PET-OMat-S (machine-learned potential) predicts that tetragonal intermetallic V4W3 [I4/mmm] (sheared by +1.2% between the [110] and [001] axes) has an E_strain of 0.269 meV atom⁻¹ and a stress in shear of 0.463 GPa.
SevenNet-0 (machine-learned potential) gives monoclinic zirconium niobium germanide (Zr2Nb2Ge3) [C2/m] ((001)-plane biaxial strain: +2.25%) an E_strain of 8.317 meV atom⁻¹ and a mean in-plane normal stress in the tension-positive convention of 3.093 GPa.
MACE-MPA-0 (machine-learned potential) predicts that hexagonal vanadium germanide (VGe2) [P6_222] ((0001)-plane biaxial strain: +2%) has an E_strain of 9.743 meV atom⁻¹ and a mean in-plane normal stress in the tension-positive convention of 5.098 GPa.
PET-MAD-S 1.6 (machine-learned potential) predicts that hexagonal titanium tin nitride (Ti2SnN) [P6_3/mmc] ((0001)-plane biaxial strain: +2%) has an E_strain of 7.360 meV atom⁻¹ and a mean in-plane normal stress in the tension-positive convention of 4.092 GPa.
SevenNet-0+D3(BJ) (machine-learned potential) predicts that monoclinic As2BaO6 [C2/c] (+1.5% uniaxial deformation along [001]) has an E_strain of 1.093 meV atom⁻¹ and a uniaxial stress (tension positive) of 1.627 GPa.
MEAM (force field) gives tetragonal intermetallic PtNi4 [I4/m] (ε_biax = +2.4% in the (001) plane, all other strains zero) an E_strain of 17.73 meV atom⁻¹ and a mean in-plane normal stress in the tension-positive convention of 9.530 GPa.
PET-MAD-S 1.6 (machine-learned potential) predicts that MnP-type GeRh (sheared by +0.75% between the [010] and [001] axes) has an E_strain of 0.148 meV atom⁻¹ and a stress in shear of 0.452 GPa.
SevenNet-0+D3(BJ) (machine-learned potential) gives cubic HfNaNbO6Sr [F-43m] ((001)-plane biaxial strain: +2%) an E_strain of 12.86 meV atom⁻¹ and a mean in-plane normal stress in the tension-positive convention of 7.443 GPa.
MACE-MPA-0 (machine-learned potential) gives cubic chromium silicide (CrSi) [P2_13] (-4.5% uniaxial deformation along [110]) an E_strain of 19.71 meV atom⁻¹ and a uniaxial stress (tension positive) of -10.54 GPa.
PET-MAD-S 1.6 (machine-learned potential) predicts that C49 Si2Zr ((010)-plane biaxial strain: +2%) has an E_strain of 10.61 meV atom⁻¹ and a mean in-plane normal stress in the tension-positive convention of 4.840 GPa.
DFT-PBEsol predicts that orthorhombic PdSiTe [Pca2_1] ((100)-plane biaxial strain: +1%) has an E_strain of 2.671 meV atom⁻¹ and a mean in-plane normal stress in the tension-positive convention of 2.118 GPa.
DFT-PBEsol gives rhombohedral CCdN2 [R-3m] ((0001)-plane biaxial strain: -0.8%) an E_strain of 0.789 meV atom⁻¹ and a mean in-plane normal stress in the tension-positive convention of -1.069 GPa.
hybrid DFT (HSE06) gives TiZnAl [P63/mmc] (-2% uniaxial strain along [1-100]) an E_strain of 4.354 meV atom⁻¹ and a uniaxial stress (tension positive) of -4.588 GPa.
GFN1-xTB (tight binding) gives alpha-Ga2O3 (sheared by +0.75% between the [0001] and [11-20] axes) an E_strain of 0.013 meV atom⁻¹ and a stress in shear of 0.055 GPa.
DFT (LDA) predicts that rhombohedral AuCa2ClO2 [R-3m] (ε_biax = +2% in the (0001) plane, all other strains zero) has an E_strain of 7.318 meV atom⁻¹ and a mean in-plane normal stress in the tension-positive convention of 3.180 GPa.
PET-OMat-S (machine-learned potential) predicts that monoclinic cesium titanium selenide (CsTiSe2) [C2/c] ((100)-plane biaxial strain: -1%) has an E_strain of 0.734 meV atom⁻¹ and a mean in-plane normal stress in the tension-positive convention of -0.308 GPa.
DFT (LDA) predicts that CuAuSn [I4/mmm] (+3% biaxial strain in the (001) plane) (remark: doubtful) has an E_strain of 9.878 meV atom⁻¹.
DFT-PBEsol gives alpha-C3Mg2 (ε_biax = +2% in the (001) plane, all other strains zero) an E_strain of 7.326 meV atom⁻¹ and a mean in-plane normal stress in the tension-positive convention of 4.614 GPa.
DFT (r2SCAN) gives orthorhombic vanadium chromium silicide (V2CrSi6) [C222] (ε_biax = +3% in the (100) plane, all other strains zero) (remark: doubtful) an E_strain of 32.80 meV atom⁻¹.
rVV10 gives monoclinic tungsten molybdenum telluride (WMo2Te6) [C2/m] ((001)-plane biaxial strain: +1.2%) an E_strain of 1.788 meV atom⁻¹ and a mean in-plane normal stress in the tension-positive convention of 0.892 GPa.
PET-MAD-S 1.6 (machine-learned potential) predicts that orthorhombic ordered InP0.6Sb0.4 [Imm2] ((001)-plane biaxial strain: +4.5%) has an E_strain of 23.81 meV atom⁻¹ and a mean in-plane normal stress in the tension-positive convention of 2.815 GPa.
CHGNet 0.3.0 (machine-learned potential) gives rhombohedral titanium vanadium carbide (TiV3C3) [R3m] (ε_biax = +3% in the (0001) plane, all other strains zero) an E_strain of 28.52 meV atom⁻¹ and a mean in-plane normal stress in the tension-positive convention of 13.76 GPa.
PET-OMAD-S (machine-learned potential) gives monoclinic Pb3Se4Sn3Te2 [C2/m] (sheared by +2.25% between the [010] and [001] axes) an E_strain of 0.447 meV atom⁻¹ and a stress in shear of 0.221 GPa.
PET-OMAD-S+D3(BJ) (machine-learned potential) gives 2H-CuO2Y ((10-10)-plane biaxial strain: +2.4%) an E_strain of 13.85 meV atom⁻¹ and a mean in-plane normal stress in the tension-positive convention of 5.993 GPa.
PET-OMat-S (machine-learned potential) predicts that orthorhombic Ge2MoSi4W2 [Fmm2] (sheared by +4.5% between the [001] and [100] axes) has an E_strain of 9.049 meV atom⁻¹ and a stress in shear of 4.504 GPa.
DFT-PBEsol gives tetragonal cadmium mercury zinc telluride (CdHg2ZnTe4) [I-4] ((001)-plane biaxial strain: -1.6%) an E_strain of 2.534 meV atom⁻¹ and a mean in-plane normal stress in the tension-positive convention of -0.752 GPa.
BLYP predicts that CdSn5Te6 [C2/m] (+2% biaxial strain in the (001) plane) has an E_strain of 4.670 meV atom⁻¹ and a mean in-plane normal stress in the tension-positive convention of 1.025 GPa.
SevenNet-l3i5 (machine-learned potential) predicts that Al6N5As [R3] (+1% biaxial strain in the (0001) plane) has an E_strain of 2.487 meV atom⁻¹ and a mean in-plane normal stress in the tension-positive convention of 3.197 GPa.
DFT (r2SCAN) predicts that orthorhombic cesium rhodium nickel sulfide (Cs2Rh2NiS4) [Cmme] ((001)-plane biaxial strain: -1.6%) has an E_strain of 2.902 meV atom⁻¹ and a mean in-plane normal stress in the tension-positive convention of -1.052 GPa.
SOGGA predicts that hexagonal intermetallic LaLi3Al2 [P6/mmm] (+0.5% uniaxial deformation along [11-20]) has an E_strain of -0.216 meV atom⁻¹ and a uniaxial stress (tension positive) of -0.744 GPa.
r2SCAN+D3(BJ) predicts that triclinic C7H3ClN2O2 [P-1] (ε = +1.6% along [010], all other strain components zero) has an E_strain of 0.131 meV atom⁻¹ and a uniaxial stress (tension positive) of 0.186 GPa.
DFT-PBEsol predicts that tetragonal copper zinc tin selenide (Cu2ZnSnSe4) [I-42m] (sheared by +2.25% between the [110] and [001] axes) has an E_strain of 1.247 meV atom⁻¹ and a stress in shear of 0.784 GPa.